With DFT-r2SCAN, we obtain for GdNbO4 in I41/a a largest spin moment on one atom of 6.750 μB.

With DFT-r2SCAN, we obtain for linzhiite (iron disilicide) a lattice constant a of 2.681 Å and a lattice constant c of 5.105 Å. When it is measured, a = 2.694 Å (α).

Calculations on ScSb5Se6Te3 in Cm with PET-OMAD-S+D3(BJ) (machine-learned potential) yield a lowest optical phonon at the zone centre (negative if imaginary) of 46.31 cm⁻¹.

With DFT-r2SCAN, we obtain for a substitutional tin impurity at the aluminum site (Sn_Al) (site 2 of 2) in ScAl2GaO6 in R3 (1 of 8 replaced) a lattice constant a of 5.046 Å, a lattice constant c of 13.49 Å, a mean distance from the doped site to its 6 nearest neighbours of 2.191 Å and a change in volume per atom of 3.544 %.

With DFT-r2SCAN, we obtain for BaCdBiF in P4/nmm a mean electron mass of 0.18 electron masses.

With HSEsol, we obtain for Zr2Ni2Sn (100) in P42/mnm (slab thickness = 14.0 Å) a density of states within about 0.2 eV of the Fermi level of 0.484 states/eV per atom.

Calculations on Ga2Se2S3 in Cm with DFT-r2SCAN (remark: doubtful: the cell and its end members may not have kept one structure) yield an energy of mixing from Ga2Se5 and Ga2S5 in the I4/m structure of -55.65 meV/atom.

With SevenNet-0 (machine-learned potential), we obtain for HfSn2GeO8 in Immm a shear modulus (Hill average) of 83.55 GPa, a Young's modulus (Hill average) of 216.7 GPa, a Poisson's ratio (Hill average) of 0.297, a longitudinal speed of sound in a polycrystal of 6.365 km/s, a transverse speed of sound in a polycrystal of 3.423 km/s and an elastic Debye temperature of 497.5 K.

Calculations on Ba4Hf2ZrTiS12 in I4mm with SevenNet-l3i5 (machine-learned potential) yield a volume of 24.8 Å³ per atom.

With SevenNet-0 (machine-learned potential), we obtain for neutral fluorine at an interstitial site (F_i) in ordered Ga0.75Al0.25Sb in P-4m2 (32-site supercell, all Δμ = 0 relative to the elemental phases) a defect formation energy of -2.29 eV.

With PBEsol+DMFT, we obtain for NiFe2Se4 (110) in C2/m (slab thickness = 9.9 Å) a largest lasting moment of a d shell in the paramagnet of 2.359 μB and a largest instantaneous moment of a d shell of 2.707 μB.

Calculations on CsRb3Pd2H8 in P-4 with mBEEF yield an energy of formation of -0.39 eV per atom.

Calculations on Cs2GeCl4Br2 (101) in I4/mmm (slab thickness = 11.9 Å) with DFT-HSE06 yield a calculated smallest direct gap of 3.182 eV.

With HSEsol, we obtain for Ca2ZrO4 in Pbam a mean electron mass of 0.86 electron masses.

Calculations on a substitutional phosphorus impurity at the sulfur site (P_S) (site 1 of 2) in Pt2SSe2Te in Cm (1 of 6 replaced) with HSE06+D3(BJ) yield a density of states within about 0.4 eV of the Fermi level of 0.122 states/eV per atom.

With PET-OMAD-S (machine-learned potential), we obtain for Sr2SiGeH12 in R-3m an elastic constant C44 of 12.02 GPa, a highest zone-centre vibration of the computed cell of 1790 cm⁻¹, a Poisson's ratio (Hill average) of 0.272, a longitudinal speed of sound in a polycrystal of 4.918 km/s, a transverse speed of sound in a polycrystal of 2.752 km/s and an elastic Debye temperature of 426.7 K.

With r²SCAN+rVV10, we obtain for TiCo3 in P63/mmc (remark: doubtful) a net moment of 0.73 μB per atom.

With DFT-PBEsol, we obtain for NbRuNiAl in I-4m2 a density of states within about 0.4 eV of the Fermi level of 0.671 states/eV per atom.

Calculations on Ir5Al6 in Immm with r²SCAN+rVV10 yield a density of states within about 0.4 eV of the Fermi level of 0.240 states/eV per atom.

With DFT-r2SCAN, we obtain for L12 Ni3Sn in Pm-3m a density of states within about 0.4 eV of the Fermi level of 0.790 states/eV per atom.

With DFT (LDA), we obtain for Mg2ScZn (100) in I4/mmm (slab thickness = 11.3 Å) a work function of 3.79 eV.

Calculations on an ultrathin sheet of Th2S2SeH2 in R-3m (thickness of 2 layers) with rVV10 yield a calculated band gap of 2.59 eV.

Calculations on La substituting for Ca in CaCuF5 in P-1 (1 in 4) with DFT-PBEsol (remark: not the ground state) yield a density of states within about 0.4 eV of the Fermi level of 0.248 states/eV per atom, a spin polarisation near the Fermi level of 24.08 % and a largest spin moment on one atom of 1.006 μB.

Calculations on HfGeSe (100) in P4/nmm (slab thickness = 7.4 Å) with DFT-HSE06 yield a calculated band gap of 0.17 eV.

With DFT-PBEsol, we obtain for Y substituting for Ba in BaTi2HfO6 in Pmn21 (1 in 4) a density of states within about 0.4 eV of the Fermi level of 0.450 states/eV per atom, a spin polarisation near the Fermi level of 60.83 %, a net spin moment of the cell of 8.999 μB and a largest spin moment on one atom of 0.727 μB.

Calculations on Mg2Au4AgZn in P4/mmm with DFT-PBEsol yield a density of states within about 0.4 eV of the Fermi level of 0.270 states/eV per atom.

With rVV10, we obtain for a substitutional platinum impurity at the bismuth site (Pt_Bi) (next to 3 S) in Bi3Te2S in P-3m1 (1 of 18 replaced) a substitution energy of 1.44 eV.

With MACE-MPA-0 (machine-learned potential), we obtain for Ag substituting for Pd in BaPd2P in I41/amd (1 in 16) a substitution energy of 0.76 eV.

Calculations on a substitutional tellurium impurity at the iodine site (Te_I) in Cd2P3I in C2/c (1 of 6 replaced) with PET-MAD-S 1.6+D3(BJ) (machine-learned potential) yield a substitution energy of 0.93 eV.

Calculations on IrRhAl2 (110) in Fm-3m (slab thickness = 8.4 Å) with DFT-PBEsol yield a surface energy of 2.13 J/m².

Calculations on a neutral indium-on-palladium antisite (In_Pd) in PdIn6 in P4/mmm (28-atom simulation cell) with DFT-PBEsol yield a density of states within about 0.4 eV of the Fermi level of 0.452 states/eV per atom.

With DFT (LDA), we obtain for MgSc3Au2 in P4/mmm a density of states within about 0.4 eV of the Fermi level of 0.979 states/eV per atom.